Task: estimate the HSE06 ΔSCF on r2SCAN geometries result for an In atom (with a share of the trapped electrons; neighbours O at 2.10, 2.23, 2.31, 2.43 and 2.45 Å; nearest metal In at 2.81 Å; 2.02 Å from the defect) at an O vacancy (charge 0; the missing O was bonded to 3 In and 1 Ga; nearest metals In at 2.0 Å, Ga at 2.0 Å, In at 2.2 Å, In at 2.5 Å and Zn at 3.5 Å) in amorphous InGaZnO4 of low density (4.75 g/cm³) (remark: not checked against measurements; a learned potential made the glass).
Answer: ΔBE(In 3d) relative to the In mean in the defect-free film -0.42 eV